When O-site vacancy in amorphous quaternary Ga–Sn–Zn–O, Ga:Sn:Zn = 1:2:4 is calculated with DD-PBE0 (remark: a learned potential made the glass; leaves out levels buried in the valence band; some of its traps are shallow in r2SCAN, and may ionise in a larger cell), the standard deviation over sites of the occupied Kohn-Sham defect level, charge 0 is 0.38 eV.